Calculated properties

Calculations on a Ba₂TmCu₃O₆(101) slab (P4/mmm) (7.3 Å thick film) with SevenNet-l3i5 (machine-learned potential) yield an E_surf of 0.8 J/m².
With DFT (r2SCAN), we obtain for Mg incorporated on the Ga sublattice (next to 4 N) in Ga₃N₂As (P6₃mc) (1 in every 24 substituted) a substitution energy E_sub of -2.0 eV.
Calculations on an Au₃CuGa₂(001) slab (Pmmn) (10.8 Å thick film) with DFT (r2SCAN) yield a density of states within about 0.2 eV of the Fermi energy of 0.277 states/eV per atom.
Calculations on a Ni₃GeSi(112̄0) slab (P6̄m2) (7.6 Å thick film) with hybrid DFT (HSE06) yield a density of states within about 0.2 eV of the Fermi energy of 0.333 states/eV per atom.
With DFT (LDA), we obtain for high-pressure clinoenstatite (magnesium metasilicate) a theoretical width of the largest electronic gap close to EF of 4.690 eV and a theoretical E_gap (HOMO-LUMO) of 4.690 eV. Experiment gives MgSiO3 (enstatite, Pbca) a band gap of 8.8 eV (300 K, normal-incidence specular reflectance).
Calculations on a Ni₄Zn(110) slab (I4/m) (7.8 Å thick film) with hybrid DFT (HSE06) (remark: doubtful: the cells may be in different spin or electronic states, so their differences needn't come from the stated change) yield a density of states within about 0.2 eV of the Fermi energy of 0.272 states/eV per atom, an electron spin polarization in an energy window around EF of 1.44 % and a largest single-site spin moment (m_max) of 0.922 μB.
Calculations on LaGaO3 (Imma) with DFT (r2SCAN) yield a formation energy from the elements of -3.0 eV atom⁻¹.
Calculations on a neutral Y-site vacancy (site 3 of 3) in Y₅C (R3̄m) (24-site supercell) with DFT (PBEsol) yield a density of states within about 0.4 eV of the Fermi energy of 1.252 states/eV per atom.